First-principles data

compound	symmetry	method	remark	result
Cs₂TiTeO₆	Fm3̄m	DFT-r2SCAN	-	density 6.58 g/cm^3; E_hull (compound itself excluded from the hull) 367 meV per atom; cohesive energy per atom 4.26 eV/atom
Na3Li2Ni3N3	P-62m	DFT-r2SCAN	-	volume 14.1 Å³/atom
CaNiPb	Pnma	DFT-r2SCAN	-	net magnetic moment μ 0.00 μ_B/atom
Na₂NiF₄	Cmmm	r2SCAN+rVV10	the magnetic order is undecided	net magnetic moment μ 0.29 μ_B/atom